orthorhombic Zr2TiPt2NiGe3 [Imm2, No. 44]; HSE06; ΔE_mix vs. Imm2 Ti3Pt2NiGe3 and Imm2 Zr3Pt2NiGe3 16.26 meV/atom